| formula | space group | case | functional | mean transverse strain [%] |
|---|---|---|---|---|
| tetragonal Ga5As2Sb3 | I-4m2 | +0.8% uniaxial strain along [110] | HSE06 | -0.208 |